First-principles data

When a (1 1 1)-oriented surface of vacancy-ordered double perovskite Cs2SnBr6 (6.2 Å thick film) is calculated with PBEsol, the specific surface energy is 0.07 J/m2.
When a (11-20)-oriented surface of Cs4PBr [R-3m] (6.2 Å thick film) is calculated with PET-OMat-S (machine-learned potential), the specific surface energy is 0.07 J/m2.
We ran PBE on the (111) surface of NiTi2 [Fm-3m] (13.5 Å film) and found that its specific surface energy is 1.41 J/m2.
When a (0001)-oriented surface of Hf3Sb [P63/mmc] (7.7 Å thick film) is calculated with LDA (remark: doubtful: it includes the strain energy of another functional's geometry), the specific surface energy is 1.48 J/m2.
We ran r2SCAN on a (11-20)-oriented surface of TiHfCN [R3m] (9.5 Å thick film) (remark: doubtful: it includes the strain energy of another functional's geometry) and found that its specific surface energy is 3.35 J/m2.
We ran PBE on a (1 0 0)-oriented surface of gamma′-Cu3Al (8.5 Å thick film) and found that its specific surface energy is 1.31 J/m2.
We ran MACE-MPA-0 (machine-learned potential) on a (11-20)-oriented surface of Ni3N [P6322] (9.2 Å thick film) and found that its specific surface energy is 2.12 J/m2.
When a (11-20)-oriented surface of VNiF [R3m] (5.2 Å thick film) is calculated with PBE, the specific surface energy is 1.18 J/m2.